Formula; System; Functional; Remark; Result
H-covered 4H-SiC(000-1) with bilayer steps, apart from the reacting sites; "reaction N2(g) → N2* (addition to dangling bonds; one N atom bonds to each site) at an atom of a step's edge and a top atom bonded to it (bare Si and bare C), slab model with a 2.62 nm² lateral cell"; ωB97M-V//r2SCAN+rVV10; not checked against measurements; "adsorption energy before reaction (negative if bound) -0.21 eV; reaction energy with the separated reactants as the zero of energy, to the product 1.08 eV"
gas-phase dissociation BCl3(NHMe2) → BCl3 + HNMe2; -; B2GP-PLYP-D3(BJ)//ωB97X-D3(BJ); not checked against measurements; bond cleavage energy at 0 K 1.36 eV
fluorinated wurtzite ZnO(10-10), with 11.9 F per nm²; ligand transfer F* + AlCl(CH3)2 → Cl* + AlF(CH3)2, which hands Cl to a top Zn atom (originally bonded to 4 F and 1 O), 1.34 nm² cell; r2SCAN+rVV10; the surface is metastable, as it has a lower form; length of the newly formed Cl-Zn bond in the product 2.27 Å
amorphous InGaZnO4 (cooled at 270 K/ps); O atom (bonded to 2 In and 2 Zn at 1.91 to 2.31 Å), defect-free, quenched sample 7; HSE06 on r2SCAN geometries; "such values missed their lab check; a learned potential made the glass"; ¹⁷O quadrupolar coupling constant C_Q -3.54 MHz
α-cristobalite SiO2(101) with 4.9 Si-H per nm²; "O atom (in OH; bonded to H, and to Si of the surface) of reacted atomic O (turned into OH (with H from the slab, on Si)), coverage 0.61 per nm²"; PBEsol ΔSCF on r2SCAN+rVV10 geometries; "not checked against measurements; other products may be lower"; shift in O 1s core ionisation energy relative to oxygen attached to 2 H in H2O gas -1.38 eV
amorphous HfO2 with 6.7 OH per nm²; band of the antisymmetric Hf-O stretch of OH bonded to two Hf (one mode per cell), 1.2 nm² cell; r2SCAN+rVV10; "such values missed their lab check in r2SCAN+rVV10; one small patch, and a learned potential made the glass; less sure, as it couples to atoms that were held"; band position (harmonic approximation) 634 cm⁻¹
CH3O adsorbed on Ru(10-11); slab area 0.93 × 10⁻¹⁴ cm² per cell; optB88-vdW//rev-vdW-DF2; lies above a mixture of thinner and denser layers in rev-vdW-DF2; coverage-dependent average formation energy per adsorbate, θ = 11.9 nm⁻², relative to CH4, H2O and H2 in the gas phase 1.09 eV
β-Ga2O3 film (C2/m phase, (001) orientation, free-standing, 6 cation layers); orientation referred to a 12.2 Å × 3.0 Å × 5.8 Å cell, 2×1 periodic cell, after adsorption of 5 H2O per 37 Å² on each face; PBEsol on r2SCAN+rVV10 geometries; "not checked against measurements; some molecules are loosely bound and turn easily; sensitive to the arrangement of H"; absolute electrostatic potential energy difference between the vacuum regions on either side of the slab 0.00 eV
the gas-phase reaction NbCl4(NHtBu) → NbCl4 + NHtBu; -; ωB97M(2)//PBE0-D3(BJ); not checked against measurements; BDE at 298 K 269.5 kJ mol⁻¹
m-phase HfO2 (P21/c) with a zirconium content of 50% of all cations; zero stress, one Hf16Zr16O64 special quasirandom structure (SQS); r2SCAN+rVV10; -; "crystallographic density 8.000 g/cm3; effective polar vibrational mode frequency 348 cm⁻¹"
aqueous cleavage of the Si-N bond of Si(OH)2-NH in the ring Si(OH)2NH(SiH2NH) (a cluster model of silicon nitride) by water; 3 additional explicit water molecules, pure water, associative mechanism; PBE0-D3(BJ)/SMD//B3LYP-D4; "this method missed its lab check; ωB97M-V's Si-N barriers are far below those from measured etch rates"; "free energy of activation ΔG_act (25 °C, max. rise from reactants or any prior minimum) 43.3 kJ mol⁻¹; log10 of the per-bond transition state theory rate in s⁻¹ at 25 °C in pure H2O 5.2"
reaction Mo((CH3)3CN)2(N(CH3)2)* → Mo((CH3)3CN)(N(CH3)2)* + (CH3)3CN* on Mo(321); -; r2SCAN+rVV10//rev-vdW-DF2; "this method puts whole depositions too far uphill; a ligand is bound by another atom than usual"; reaction energy E_rxn, non-interacting separate adsorbates -1.03 eV